According to r2SCAN+U, orthorhombic MgV2O5 (#63) (gap: own, wavelength: 589, thickness: 500) has a computed blueshift of the optical absorption onset from the electronic band gap of 0.17 eV, a computed Kane energy EP of the lowest direct interband transition of 0.00 eV, a real part of the complex refractive index at 589 nm of 2.14 and a double refraction for 589 nm light of 0.245.

According to an independent-particle absorption spectrum (r2SCAN, shifted to G0W0's gap), cubic Mg6GeO8 (#225) (gap: G0W0, wavelength: 150, thickness: 500) has a computed blueshift of the optical absorption onset from the electronic band gap of 0.00 eV, a real part of the complex refractive index at 150 nm of 1.95 and a double refraction for 150 nm light of 0.000.